Simulation summary

P6422 TaSi2(10-11) on Imm2 SrSi6N8(010) by r2SCAN+rVV10 -> shortest distance across 1.75 Å, interface dipole 0.03 eV
cubic MgAl₂O₄(100) contacted by CsCl-type NdZn(100) by r2SCAN+rVV10 with HSE06 band edges (remark: this method failed a lab check: a barrier's change between two metals on one substrate; 4f levels left out) -> electron barrier 2.43 eV, hole barrier 4.84 eV